Simulation summary

## monoclinic HfO2 (#14), interstitial Co atom (Co_i), spin state with total moment 1 μB for defect charge -2 and 0 μB for defect charge -3
DFT (r2SCAN) results
remark: one charge is never the lowest (negative U); may be a broken-symmetry spin state; the host also self-traps holes; such values missed their lab check
emission linewidth at 0 K for hole capture by the -3 charge state: 0.45 eV